Calculated properties

| Compound | System | Theory | Remark | lg(k_rev/s⁻¹) at 300 °C, site-normalised, unit coverages |
|---|---|---|---|---|
| reaction Br2* → 2 Br* on Mo/Si-terminated tetragonal MoSi2(110) | - | harmonic transition-state theory on optB88-vdW//rev-vdW-DF2 | the same calculation in rev-vdW-DF2 missed its lab check on barriers; no saddle, as the path falls straight to the products; a reactant or product has no intact minimum | -10.3 |
| the reaction CH3CH2OH* → CH3CHOH* + H* on Mo(110) precovered with 2.7 CH2CHCH2 per nm² | 1.12 nm² cell | harmonic transition-state theory on RPBE//rev-vdW-DF2 | - | 5.6 |
| *CH3CH2OH → *CH3CHOH + *H on CO*-precovered Ru(0001), 9.8 CO* nm⁻² | 1.02 nm² cell | harmonic transition-state theory on optB88-vdW//rev-vdW-DF2 | the same calculation in rev-vdW-DF2 missed its lab check on clean surfaces' barriers; includes a transfer of charge that depends on the cell, and is probably overstated; the barrier may be too high, as the path starts above the reactants' lowest state | 1.1 |
| the reaction Ta(NH)Cl4* → TaCl4* + NH* on N-terminated ε-TaN(10-11) | - | harmonic transition-state theory on optB88-vdW//rev-vdW-DF2 | the same calculation in rev-vdW-DF2 missed its lab check on barriers; the saddle has no imaginary mode on a rigid slab; the barrier may be too low, as DFT didn't follow the whole path | -0.1 |
| the reaction O3* → O2* + O* on Rh(111) precovered with 1.3 (Cp) per nm² | 1.57 nm² cell | harmonic transition-state theory on rev-vdW-DF2 | this method missed its lab check on clean surfaces' barriers; no saddle, as the path falls straight to the products; may be too fast, as any rise to the separated fragments isn't counted; a reactant or product has no intact minimum | -6.3 |
| dissociation of adsorbed Si2H6 into SiH3SiH2* and H* on Si-terminated WSi2(112) (tetragonal phase) bearing 4.8 CH3 per nm² | 1.24 nm² cell | harmonic transition-state theory on r²SCAN+rVV10//rev-vdW-DF2 | the same calculation in rev-vdW-DF2 missed its lab check on clean surfaces' barriers; the layer rearranges into a higher form than its reference, and a lower one may exist | 6.9 |
| loss of one F atom from adsorbed AlFI2 to the surface, forming AlI2* and F*, on Al-terminated NiAl(100) | - | harmonic transition-state theory on r²SCAN+rVV10//rev-vdW-DF2 | the same calculation in rev-vdW-DF2 missed its lab check on barriers; an adsorbate has partly split | 7.9 |
| the reaction Al(C2H5)2I* → Al(C2H5)I* + C2H5* on Al-terminated D023-ZrAl3(110) | - | harmonic transition-state theory on optB88-vdW//rev-vdW-DF2 | the same calculation in rev-vdW-DF2 missed its lab check on barriers; no saddle, as the path falls straight to the products; a reactant or product has no intact minimum; further bonds break past the saddle | 10.7 |